Simulation summary

r²SCAN predicts that SrMgO2 (001) (Pnma) (terminated by O over SrMg) has a filled surface-state position with respect to the VB maximum of 0.53 eV, a bulk CBM minus lowest unoccupied surface-state energy of 0.46 eV and a direction-averaged surface stress (tensile positive) of -1.6 N/m.
r²SCAN predicts that CaAlSiN3 (001) (P21) (terminated by 2 N over AlSi) has a filled surface-state position with respect to the VB maximum of 0.47 eV, a bulk CBM minus lowest unoccupied surface-state energy of 0.19 eV and a direction-averaged surface stress (tensile positive) of -3.0 N/m.
r²SCAN gives the (001) surface of Ca4O(PO4)2 (P21) (ending in half a plane of Ca2O6 over O) a filled surface-state position with respect to the VB maximum of 0.18 eV, a bulk CBM minus lowest unoccupied surface-state energy of 0.46 eV and a direction-averaged surface stress (tensile positive) of 0.7 N/m.
r2SCAN+U gives inverse spinel NiAl2O4 (100) (P4122) (terminated by a half-occupied layer of Ni2O4 over NiAl3O4) a filled surface-state position with respect to the VB maximum of 0.36 eV, a bulk CBM minus lowest unoccupied surface-state energy of 1.86 eV and a direction-averaged surface stress (tensile positive) of 1.7 N/m.
r2SCAN+U predicts that trirutile Ta2VO6 (100) (terminated by 2 O over O) has a filled surface-state position with respect to the VB maximum of 0.21 eV and a direction-averaged surface stress (tensile positive) of -0.2 N/m.
r²SCAN gives SrPdF4 (112) (I4/mcm) (terminated by F over 2 F) a filled surface-state position with respect to the VB maximum of 0.56 eV and a direction-averaged surface stress (tensile positive) of -0.2 N/m.
r²SCAN predicts that the (011) surface of stranskiite (CuZn2(AsO4)2) (terminated by Zn over O) has a filled surface-state position with respect to the VB maximum of 0.19 eV and a direction-averaged surface stress (tensile positive) of -1.2 N/m.
r2SCAN+rVV10 gives Na3InCl6 (10-11) (P-31c) (terminated by Cl over Na) a filled surface-state position with respect to the VB maximum of 0.60 eV and a direction-averaged surface stress (tensile positive) of -0.1 N/m.
r2SCAN+rVV10 gives Na2SO4·8H2O (111) (P-1) (terminated by a half-occupied layer of O2H2 over NaH2) a filled surface-state position with respect to the VB maximum of 0.57 eV and a direction-averaged surface stress (tensile positive) of 0.2 N/m.
r2SCAN+rVV10 predicts that C12H16CuN4O4 (010) (P21/c) (terminated by a half-occupied layer of H over H, H, H, O, CO, C, C2H3, C, N, CuC2H2N2, N, C, C2H3, C, CO, O, H, H, H, 2 H and H) has a filled surface-state position with respect to the VB maximum of 0.41 eV and a direction-averaged surface stress (tensile positive) of 0.0 N/m.
r2SCAN+rVV10 predicts that the (100) surface of CsCl-type CsI (Pm-3m) (ending in half a plane of Cs over I) has a filled surface-state position with respect to the VB maximum of 0.11 eV and a direction-averaged surface stress (tensile positive) of -0.2 N/m.
r²SCAN predicts that BaZn2V2O8 (0001) (P-3) (terminated by a half-occupied layer of Ba over 3 O) has a filled surface-state position with respect to the VB maximum of 0.18 eV and a direction-averaged surface stress (tensile positive) of -1.4 N/m.